The (001) face of Bi2Pd5Sr (No. 71) (11.5 Å thick) was studied in DFT-PBEsol, where its surface energy equals 1.01 J/m2.
Within DFT-PBEsol, the (10-10) face of B6V2W (No. 191) (4.5 Å thick) is found to have a surface energy of 3.05 J/m2.
Within DFT-r2SCAN, the (110) face of IrMgScZr (No. 216) (9.4 Å thick) is found to have a surface energy of 1.27 J/m2.
The (010) face of GaMg2MnN4 (No. 31) (11.4 Å thick) was studied in PET-OMat-S (machine-learned potential), where its surface energy equals 1.16 J/m2.
Within DFT (LDA), the (001) face of TaW6 (No. 139) (11.1 Å thick) (remark: doubtful: it includes the strain energy of another functional's geometry) is found to have a surface energy of 4.86 J/m2.
The (11-20) face of BiN2SnTi4 (No. 187) (8.0 Å thick) was studied in MACE-MPA-0 (machine-learned potential), where its surface energy equals 1.23 J/m2.
The (110) surface of Sr2MgBi2 (Cmc21) (9.4 Å film) was studied in r²SCAN+D3(BJ)-ATM, where its surface energy equals 0.86 J/m2.
Within HISS, the (100) surface of MoAl4 (I4/m) (9.8 Å film) (remark: doubtful: it includes the strain energy of another functional's geometry) is found to have a surface energy of 1.98 J/m2.
The (100) face of Br4CsSTa (No. 5) (16.9 Å thick) was studied in DFT-PBEsol, where its surface energy equals 0.02 J/m2.
Within DFT (LDA), the (010) surface of TiSi (Cmcm) (9.3 Å film) (remark: doubtful: it includes the strain energy of another functional's geometry) is found to have a surface energy of 2.16 J/m2.
The (001) face of Cu5Pt (No. 10) (6.2 Å thick) was studied in MEAM (force field), where its surface energy equals 1.09 J/m2.
The (100) surface of PtAl3 (Pnma) (13.7 Å film) was studied in mBEEF (remark: doubtful: it includes the strain energy of another functional's geometry), where its surface energy equals 1.69 J/m2.
Within SevenNet-0 (machine-learned potential), the (11-20) face of BaNbO6Rh (No. 149) (5.3 Å thick) is found to have a surface energy of 0.48 J/m2.
The (11-20) face of C3Nb3Zr (No. 160) (7.9 Å thick) was studied in r²SCAN+SOC (remark: doubtful: it includes the strain energy of another functional's geometry), where its surface energy equals 2.95 J/m2.
Within DFT-HSE06, the (010) face of H4MgSr (No. 36) (19.9 Å thick) is found to have a surface energy of 0.33 J/m2.
The (11-20) surface of Ta2CN (P-6m2) (5.9 Å film) was studied in optB88-vdW (remark: doubtful: it includes the strain energy of another functional's geometry), where its surface energy equals 3.09 J/m2.
Within DFT-r2SCAN, the (110) face of C3N2Ti8 (No. 12) (10.2 Å thick) is found to have a surface energy of 2.54 J/m2.
Within HSE12s, the (001) face of OTi2Zn (No. 63) (10.3 Å thick) (remark: doubtful: it includes the strain energy of another functional's geometry) is found to have a surface energy of 1.36 J/m2.
Within HSEsol, the (11-20) face of ordered Hf0.5Ti0.5Ni (No. 166) (4.1 Å thick) (remark: doubtful: it includes the strain energy of another functional's geometry) is found to have a surface energy of 2.12 J/m2.
The (311) face of nickel disilicide (NiSi2) (No. 225) (9.8 Å thick) was studied in MACE-MPA-0 (machine-learned potential), where its surface energy equals 1.36 J/m2.
The (110) face of titanium(IV) oxide-II (No. 60) (3.5 Å thick) was studied in vdW-DF-C09 (remark: doubtful: it includes the strain energy of another functional's geometry), where its surface energy equals 1.10 J/m2. Measurements on TiO2 (rutile, P42/mnm) find a mean surface energy of 2.2 J/m² (anhydrous surface).
Within DFT-PBEsol, the (10-10) face of LaMgRu (No. 189) (18.8 Å thick) is found to have a surface energy of 0.95 J/m2.
Within r²SCAN+rVV10, the (11-20) surface of VCo2NiSi5 (P3m1) (3.8 Å film) is found to have a surface energy of 2.25 J/m2.
The (11-20) surface of WTi2VC4 (R3m) (4.5 Å film) was studied in DFT-r2SCAN, where its surface energy equals 3.46 J/m2.
The (100) face of BaCuMg (No. 129) (8.7 Å thick) was studied in DFT-PBEsol, where its surface energy equals 0.66 J/m2.
Within DFT-PBEsol, the (110) face of AuCu4 (No. 139) (5.8 Å thick) is found to have a surface energy of 1.57 J/m2. In the lab, Cu0.8Au0.2 (alloy) shows a mean surface energy of 1.16 J/m² (1123 K).
The (110) surface of HfO2 (Pca21) (10.9 Å film) was studied in DFT-PBEsol, where its surface energy equals 1.64 J/m2.
Within vdW-DF3-opt1, the (11-20) face of AgS2Y (No. 156) (10.0 Å thick) (remark: doubtful: it includes the strain energy of another functional's geometry) is found to have a surface energy of 0.76 J/m2.
Within DFT (LDA), the (11-20) surface of La3Bi2Te (P-3m1) (6.9 Å film) (remark: doubtful: it includes the strain energy of another functional's geometry) is found to have a surface energy of 1.02 J/m2.
Within r²SCAN+SOC, the (101) face of Au3Mg5 (No. 140) (11.9 Å thick) (remark: doubtful: it includes the strain energy of another functional's geometry) is found to have a surface energy of 0.99 J/m2.
Within HSE12s, the (11-20) face of Cd3S2Te3Zn2 (No. 160) (6.4 Å thick) (remark: doubtful: it includes the strain energy of another functional's geometry) is found to have a surface energy of 0.23 J/m2.
Within DFT (LDA), the (11-20) face of InNTi2 (No. 160) (7.6 Å thick) (remark: doubtful: it includes the strain energy of another functional's geometry) is found to have a surface energy of 2.18 J/m2.